First-principles data

CoCu₂Te₃ in C2/m by DFT-r2SCAN -> imaginary part of the dielectric constant due to interband transitions at 0.5 eV 41, imaginary part of the dielectric constant due to interband transitions at 0.75 eV 28, imaginary part of the dielectric constant due to interband transitions at 1 eV 20, imaginary part of the dielectric constant due to interband transitions at 1.25 eV 21, imaginary part of the dielectric constant due to interband transitions at 1.5 eV 15, imaginary part of the dielectric constant due to interband transitions at 2 eV 14